{"formula": "clean InP(110)", "case": "reaction Ga(CH3)3(g) → Ga(CH3)2* + CH3* (dissociative adsorption; Ga(CH3)2 goes to the P atom and CH3 to the In atom) at two top atoms that face each other across a trough (bare In and bare P), 1.47 nm² cell", "xc": "rev-vdW-DF2//r²SCAN+rVV10", "remark": "not checked against measurements", "E_ads before reaction (negative = bound) [eV]": -1.02, "E_rxn of the product vs. separated reactants [eV]": -0.96}
{"formula": "magnesium oxide", "case": "magnesium-site nickel (Ni(Mg)), charge +1, spin 1/2, about D4h symmetry, nucleus: Ni with 6 O at 1.94 to 2.13 Å, part of the defect and with the most spin", "xc": "HSE06", "remark": "not checked against measurements", "nuclear quadrupole coupling constant e²qQ/h of ⁶¹Ni [MHz]": -42.0, "quadrupole asymmetry parameter": 0.00}
{"formula": "elementary step CH3CH2OH* → CH2CH2OH* + H* on Cl-covered Ir(111) with 7.8 preadsorbed Cl atoms per nm²", "case": "1.03 nm² cell", "xc": "RPBE//rev-vdW-DF2", "remark": "the layer rearranges into a higher form than its reference, and a lower one may exist; the barrier may be too high, as the path starts above the reactants' lowest state; the search may have missed a lower arrangement of the layer; the reactant is unbound in this method, so this means little", "activation barrier relative to the adsorbed reactant [eV]": 1.88}
{"formula": "MnCl2(10-14)", "case": "reaction Mn* + 2 Cl* + PEt3(g) → Mn vacancy + MnCl2(PEt3)(g) at a top Mn atom (originally bonded to 5 Cl), 1.58 nm² cell", "xc": "RPBE//r²SCAN+rVV10", "remark": "not checked against measurements", "ΔE_overall per atom removed [eV]": 0.20}
{"formula": "ordered Hf0.5Zr0.5O2", "sg": "Pc, no. 7", "case": "hafnium-site germanium (Ge(Hf)), net spin 0 μB at charge 0 and 1 μB at charge -1", "xc": "r2SCAN", "remark": "one charge is never the lowest (negative U); the host also self-traps holes; such energies were too low in their lab check", "vertical optical emission energy, defect to valence band, charge -1 before capture [eV]": 1.70}
{"formula": "the reactant complex of the gas-phase protolysis WOF4 + (CH3)3CNH2 → WO((CH3)3CNH)F3 + HF", "case": "singlet", "xc": "ωB97M-V//ωB97X-D3(BJ)", "remark": "not checked against measurements", "enthalpy at 298 K with respect to the infinitely separated reactants [kJ mol⁻¹]": -118.7}
{"formula": "excess Zn atom in non-crystalline MoN", "case": "relaxed from the largest voids, mean over sites", "xc": "r2SCAN", "remark": "a learned potential made the glass", "electrons lost by Zn at its resting site (Bader analysis) [e]": 0.78, "Bader atomic volume of Zn in the relaxed resting position [Å^3]": 11.0, "magnetic moment of Zn at its equilibrium site [μ_B]": 0, "d_NN of Zn at its relaxed site [angstrom]": 1.99}
{"formula": "rutile germanium dioxide", "sg": "P4_2/mnm, no. 136", "case": "germanium-site silicon adjacent to a vacant oxygen site (Si(Ge)–Va(O)), charge +1, spin 1/2, about C2v symmetry", "xc": "DD-PBE0 on HSE06 geometries", "remark": "this charge is never the stable one", "integrated spin density summed over all Ge sites [electrons]": 0.52, "integrated spin density summed over all O sites [electrons]": 0.45, "integrated spin density summed over all Si sites [electrons]": 0.03}
{"formula": "gallium arsenide", "case": "gallium-site copper adjacent to arsenic-site selenium (Cu(Ga)–Se(As)), charge -1, atom: Se with 1 Cu at 2.46 Å and 3 Ga at 2.50 Å, part of the defect", "xc": "r2SCAN", "ground-state partial charge on selenium from Bader analysis [e]": -0.70}
{"formula": "the reactant complex of the gas-phase abstraction Mo(PhMe)2 + OH → Mo(cyclo[C(CH2)CHCHCHCHCH])(PhMe) + H2O", "case": "doublet", "xc": "ωB97X-D3(BJ)", "entropy relative to the separated reactants at 298 K and 1 bar [J/(mol K)]": -140.4, "H···O separation in the additional bonding contact between the reactants [angstrom]": 1.81, "Mayer bond order of the extra hydrogen–oxygen bond connecting the two reactant fragments": 0.15, "sum of Hirshfeld atomic charges Σq over the fragment from reactant 1 [e]": 0.49, "total spin population on the atoms of the first reactant": 1.00}
{"formula": "zirconium silicate", "sg": "I4_1/amd, no. 141", "case": "zirconium-site lanthanum (La(Zr)), charge -1", "xc": "r2SCAN", "remark": "such values missed their lab check", "mean initial-state O 1s binding energy shift of 4 atoms at 2.3 Å from the defect centre, relative to the pristine crystal [eV]": -0.74, "mean initial-state O 1s binding energy shift of 4 atoms at 2.5 Å from the defect centre, relative to the pristine crystal [eV]": -0.60}
{"formula": "aqueous conversion of [Mo(C4H4O6)(H2O)3]⁺ (octahedral, quartet, ligand bound by 1 alcohol OH and 2 carboxyl O, protonated at alcohol O and coordinated alcohol O) to [Mo(C4H4O6)(H2O)4]⁺ (octahedral, quartet, ligand bound by 1 alcohol O and 1 carboxyl O, protonated at alcohol O and carboxyl O)", "case": "balanced by liquid water; ligand, in any protonation state: L-tartrate", "xc": "r²SCAN-D4/SMD//B3LYP-D4 with no outer waters", "remark": "not checked against measurements", "standard ΔG at 25 °C [kJ mol⁻¹]": 4.5}
{"formula": "one bromine atom introduced into the amorphous TiSi structure", "case": "mean over cells, without zero-point energy", "xc": "RPBE on rescaled r²SCAN geometries", "remark": "not checked against measurements; a saddle's energy may be too low, if the glass itself settled; an unconverged hop may be higher; the chain of hops may not join up in DFT; for H in metallic glasses such barriers are mostly above the measured ones; a learned potential made the glass", "permeation activation energy (per atom, referenced to gas-phase Br2) [eV]": 3.56}
{"formula": "an N dangling bond (backed by two Si) with added F near the interface of Si3N4 on the polar faces of GaN", "case": "1.8 Å into the amorphous Si3N4 from interface 2, the N face, (000-1), of GaN against Si3N4", "xc": "HSE06", "remark": "one site in one model; the passivant doesn't stay bonded at the defect; the defect moves or rebonds away from this site; this method missed its lab check", "A_iso(14N) of the atom with the highest spin population, q = -1 [MHz]": 29.7}
{"formula": "solid Pd(C11H5F6N2)(acac) (C11H5F6N2 has SMILES FC(F)(F)c1cc(C(F)(F)F)c(-c2ccccn2)[n-]1)", "case": "molecular crystal, space group P-1, 2 formula units per primitive cell", "xc": "r²SCAN+rVV10//rev-vdW-DF2", "remark": "the same calculation in rev-vdW-DF2 missed its lab check on differences between like compounds", "electronic sublimation energy (no vibrational corrections) [kJ mol⁻¹]": 166.8, "ΔH_sub(298 K) [kJ mol⁻¹]": 161.8}
{"formula": "amorphous Si28B6P4O75 (BPSG, 3 B : 2 P : 14 Si)", "case": "reaction P=O + HCl → P(Cl)-OH of one molecule with one P=O bond, at one 1.45 Å bond picked for a low transition state and for a low product, with the attacked P bonded to 4 O, and the double bond's O to 1 P", "xc": "r²SCAN on r²SCAN+rVV10 geometries", "remark": "not checked against measurements; the glass is a bond-switching model", "ΔE(free molecule + empty glass → pre-reaction complex) [eV]": -0.33}
{"formula": "a 2-atom Nb cluster on Mo(110), with half a layer of O in threefold hollows (2×1)", "case": "lowest form found, including any reaction with the surface", "xc": "r²SCAN+rVV10", "remark": "this method missed its lab check; it reacts with the surface, and a lower structure may well be missing", "cluster binding energy per atom vs. separated adatoms on the surface (positive = bound) [eV]": 1.14, "excess energy per atom relative to the bulk metal [eV]": 0.13, "cluster binding energy per atom with respect to atoms in vacuum (> 0 if bound) [eV]": 6.63}
{"formula": "gaseous SeI4", "case": "name: selenium tetraiodide", "xc": "binary-encounter-Bethe (BEB) theory on G0W0 levels//ωB97X-D3(BJ)", "remark": "this method missed its lab check", "maximum total ionisation cross section by electron impact [Å²]": 27.9}
{"formula": "copper", "sg": "Fm-3m, no. 225", "case": "brittle cleavage along a (100) sheet of Y solutes occupying Cu lattice sites, 3.92 Y per nm² or 1 per 4 primitive cells of the plane, neutral cell, cut between atomic planes 1.79 Å apart", "xc": "r2SCAN", "cleavage stress σ at an opening of 2.2 Å (unrelaxed) [GPa]": 4.47}
{"formula": "amorphous Ga-Zn oxide (Ga:Zn = 2:1)", "case": "Ga atom (bonded to 4 O; 3.75 Å from the defect) at an O vacancy (charge +2; the missing O was bonded to 2 Ga and 1 Zn; nearest metals Zn at 2.4 Å, Ga at 2.5 Å, Ga at 2.8 Å, Ga at 2.9 Å and Zn at 3.3 Å)", "xc": "HSE06 on r²SCAN geometries", "remark": "such values missed their lab check; a learned potential made the glass", "⁷¹Ga quadrupolar coupling constant C_Q [MHz]": 15.3}
{"formula": "SiO2 on Si3N4", "case": "N atom (bonded to 3 Si at 1.73 to 1.79 Å; 2.5 Å from the defect's centre; 3.2 Å into the amorphous Si3N4 from the interface) at interstitial O (charge -2; 2.6 Å into the amorphous Si3N4 from the interface) in a stack", "xc": "PBEsol ΔSCF on HSE06 geometries", "remark": "atoms' shifts narrowly missed their lab check; one small model of the interface", "defect-induced shift in the N 1s binding energy of the same atom [eV]": -1.94, "N 1s ΔBE, initial-state part (with defect minus without, same atom) [eV]": -2.21, "contribution of final-state screening to the nitrogen 1s XPS shift compared with the same atom without the defect [eV]": 0.27}
{"formula": "ZnSnO3 glass", "case": "reaction Sn-O + H2O → Sn-OH + H-O of one molecule with one Sn-O bond, at one 2.02 Å bond picked for a low transition state, with the attacked Sn bonded to 5 O, and the leaving O to 1 Zn and 2 Sn at angles of 117° and 141° to the bond", "xc": "rev-vdW-DF2 on r²SCAN+rVV10 geometries", "remark": "not checked against measurements; a learned potential made the glass; other bonds change too; the search is unsure in glasses with a metal; the energy may include a settling of the glass", "ΔE(free molecule + empty glass → pre-reaction complex) [eV]": 0.28}
{"formula": "excess Pt atom in non-crystalline TaB2", "case": "relaxed from the largest voids, mean over sites", "xc": "r2SCAN", "remark": "a learned potential made the glass", "electrons lost by Pt at its resting site (Bader analysis) [e]": -0.88, "Bader atomic volume of Pt in the relaxed resting position [Å^3]": 17.2, "magnetic moment of Pt at its equilibrium site [μ_B]": 0, "d_NN of Pt at its relaxed site [angstrom]": 2.12}
{"formula": "molybdenum disulfide", "case": "primary knock-on sulfur atom, 2H polytype, bonded to 3 Mo, 150-atom cell at 0 K, at r2SCAN+rVV10's lattice, kicked along [-1 0.24 0.76 0.03], 38° from pointing at a bonded neighbour, on a line that passes 0.9 Å from the S atom 3.0 Å ahead, one trajectory after a recoil of 18.8 eV", "xc": "r²SCAN molecular dynamics", "potential energy relative to the perfect crystal at 442.89 fs [eV]": 11.59}
{"formula": "initially bare diamond(100), with symmetric dimers (2×1), after adsorbing 4.0 HF per nm²", "case": "removal of one surface atom as CF2(g), 1.01 nm² cell", "xc": "rev-vdW-DF2//r²SCAN+rVV10", "remark": "not checked against measurements; an upper bound; r2SCAN+rVV10's magnetism here may be an artefact", "ΔE_rem (minimum over sites found, any ligands supplied by the surface) [eV]": 8.32}
{"formula": "alpha-quartz SiO2", "sg": "P3221", "case": "Mg on Si's site next to a vacancy of O, net spin 0 μB at charge 0 and 1 μB at charge -1, in a metastable form at charge -1", "xc": "HISS", "remark": "one vibration describes it poorly; such values missed their lab check", "Huang–Rhys factor S for relaxation in charge state 0 from the geometry of charge state -1": 89, "effective vibrational energy ħΩ of the charge 0 state along the 0/-1 configuration coordinate [meV]": 32, "effective vibrational energy ħΩ of the charge -1 state along the 0/-1 configuration coordinate [meV]": 17, "emission FWHM at 0 K for hole capture in charge state -1 [eV]": 0.54}
{"formula": "gaseous SiHFCl", "case": "name: chlorofluorosilyl radical", "xc": "binary-encounter-Bethe (BEB) theory on G0W0 levels//ωB97X-D3(BJ)", "remark": "this method missed its lab check", "maximum total ionisation cross section by electron impact [Å²]": 7.61}
{"formula": "out-diffusion of N toward the Al-terminated γ-TiAl(110) surface", "case": "indices of the four-atom cell, the most weakly bound atom of an adsorbed layer of 4.4 N atoms/nm² (3 per cell), with the others left on the surface, from its most stable site 2.15 to 5 Å deep to that up to 2.15 Å deep", "xc": "RPBE on rescaled rev-vdW-DF2 geometries", "remark": "not checked against measurements; the shallow and deep sites lie at nearly one depth", "overall electronic energy barrier (w/o ZPVE) [eV]": 2.04}
{"formula": "In vacancy near the pseudomorphic In0.5Ga0.5As/InP(001) interface", "case": "3.7 Å into the InP from interface 1, at a site bonded to 4 P, Fermi level at the VBM of In0.5Ga0.5As, against tetragonal In", "xc": "HSE06", "remark": "one site in one model; the defect moves or rebonds away from this site; a hybrid's energy for a metal is a doubtful reference; not checked against measurements", "formation energy for a defect charge of +1 [eV]": 3.07, "formation energy for a defect charge of 0 [eV]": 3.78}
{"formula": "isolated Si atom on unsupported monolayer WS2 (1H phase) with one upper-surface S vacancy", "case": "where it lands from below", "xc": "r²SCAN+rVV10", "calculated E_g at Γ (80-atom periodic sheet) [eV]": 0.65}
{"formula": "oxygen atom occupying an interstitial hole at the Σ3 (111)[1-10] symmetric tilt CSL boundary in CsCl-structure RuAl", "case": "one solute atom per 0.62 nm²", "xc": "PBEsol", "remark": "not checked against measurements; the fracture surfaces are metastable", "Rice-Wang change in work of separation per solute atom, solute at its most stable site on either fracture surface (negative if embrittling) [eV]": -1.77}
{"formula": "Ge(001) 2×1 surface without co-adsorbates", "case": "reaction SiH2CH3* → SiH(CH3)* + H* (decomposition of an adsorbed fragment; the group's H moves to a surface Ge atom that is bonded to its site, and its Si atom bonds to a surface Ge atom that is bonded to its site) at neighbouring atoms of two dimers in one row (Ge-SiH2CH3 and Ge-H), 2.56 nm² cell", "xc": "HSE06-D3(BJ)//r²SCAN+rVV10", "remark": "not checked against measurements; the reference surface relaxed to a lower form", "reaction energy for forming the product at the most favorable site found [eV]": 0.04}